crystal; system; functional; remark; result
methyl-terminated amorphous SiO₂ with residual OH (2.8 Si-CH₃ and 1.4 OH per nm²), a model of SiOCH; reaction Ru(dmbd)(CO)3 → Ru(dmbd)(CO)2* + CO (Ru(dmbd)(CO)3 = tricarbonyl(2,3-dimethylbutadiene)ruthenium), surface cell area 1.45 nm², p = 10 Pa; transition-state theory on r2SCAN+rVV10; "this method missed its lab check on sticking probabilities; one patch of a glass that a learned potential made; the slab may have a lower form"; "log10(r_net / s⁻¹) per site at 150 °C, competing reactions neglected -13.4; log10(r_net / s⁻¹) per site at 250 °C, competing reactions neglected -11.2; log10(r_net / s⁻¹) per site at 350 °C, competing reactions neglected -9.6; log10(r_net / s⁻¹) per site at 450 °C, competing reactions neglected -8.5"
free-standing (001) slab of polar orthorhombic (Pca21) HfO₂ with 6 cation layers; polar axis along c, 3 H₂O adsorbed on each surface and 1 H⁺ transferred from the positive to the negative surface per 26 Å² cell; r2SCAN+rVV10; not checked against measurements; "polar displacement at the film center normalized to the bulk value (along the bulk polar direction) 108 %; mid-film cation–anion polar displacement (in-plane magnitude) 0.004 Å; cation off-centring towards the positive face, measured relative to the anions at the film centre 0.312 Å"
amorphous Ga-Zn oxide (Ga:Zn = 1:5); "O atom (neighbours Ga at 1.85 Å (which has 4 O), Zn at 1.91 Å (4 O), Zn at 1.98 Å (3 O); 2.44 Å from the defect) at an O vacancy (charge 0; the missing O was bonded to 1 Ga and 3 Zn; nearest metals Zn at 1.3 Å, Zn at 1.6 Å, Zn at 1.8 Å, Ga at 2.3 Å and Zn at 3.3 Å)"; HSE06 ΔSCF on r2SCAN geometries; "not checked against measurements; a learned potential made the glass"; O 1s core-level binding energy shift relative to the O average in the defect-free film -0.33 eV
wurtzite-structure AlN containing 12.5 at.% zinc and 12.5 at.% zirconium relative to total cations; fully relaxed, one Al₃₆Zn₆Zr₆N₄₈ SQS, lowest unconstrained polarization switching pathway found for 48 f.u.; DFT-LDA; not checked against measurements; polarisation switching barrier 72.5 meV per formula unit
LaF₃(0001); reaction La(CO)* + 3 F* → La vacancy + LaF3(CO)(g) at a top La atom (originally bonded to 9 F), surface unit cell of 1.33 nm²; HSE06-D3(BJ)//r2SCAN+rVV10; not checked against measurements; etch product desorption energy 5.90 eV
Co(CH₃N(CH₂)CH₂CH₂N(CH₃)CH₃)Cl₂* → CoCl₂* + CH₃N(CH₂)CH₂CH₂N(CH₃)CH₃* over the Co/Si-terminated CoSi (100) surface; -; harmonic transition-state theory on optB88-vdW//rev-vdW-DF2; "the same calculation in rev-vdW-DF2 missed its lab check on barriers; no saddle, as the path falls straight to the products"; "200 °C forward rate constant, log10(k/s⁻¹) 13.0; 300 °C forward rate constant, log10(k/s⁻¹) 13.1; 400 °C forward rate constant, log10(k/s⁻¹) 13.1; log10(k_rev/s⁻¹) at 300 °C, per site at unit coverages 10.1"
reaction Mo(CH2CHCH2)Cp(CO)2(g) + 8 H2O(g) → Mo(s) + 10 CO(g) + 13 H2(g); -; ωB97M(2) with measured sublimation enthalpies; the same calculation in ωB97M-V missed its lab check; ΔrH(298 K) 10.40 eV
gas-phase dissociation CuCp(PF3)⁻ → Cu(PF3) + Cp⁻; -; ωB97M-V//ωB97X-D3(BJ); not checked against measurements; D(0 K) 2.31 eV
zinc blende Al0.67Sc0.33N with Mg on 18.8% of the cation sites and compensating vacancies on 6.25% of the N sites; stress-free, one quasi-random Al23Sc16Mg9N45 cell; r2SCAN+rVV10; -; V/N_cation 24.74 Å3
gas-phase dissociative ionization e⁻ + SnCl2(NCMe) → SnCl(NCMe) + Cl⁺ + 2 e⁻; NCMe: acetonitrile; PBE0-D3(BJ)//ωB97X-D3(BJ); not checked against measurements; minimum energy thermochemically required for the reaction at 0 K 17.01 eV
bare Cu(111); "reaction Si2Cl6 → Si2Cl5* + Cl* at a full inhibitor layer of butanethiol (bound by BuSH → C4H9S* + ½ H2; 6.1 per nm²), less one molecule per cell,, 1.48 nm² cell"; r2SCAN+rVV10; the inhibitors move aside, over an unknown barrier; "Bader net atomic charge of the reacting Si at the saddle point 2.10 e; Bader net atomic charge of the reacting Cl at the saddle point -0.72 e"
a-InGaZnO₄ model prepared by cooling at 3 K/ps; In atom (bonded to 5 O at 2.08 to 2.21 Å), pristine, quenched model 8; r2SCAN meta-GGA; "such values missed their lab check, which had only other elements; a learned potential made the glass"; "¹¹⁵In quadrupolar coupling constant C_Q 91 MHz; ηQ 0.07"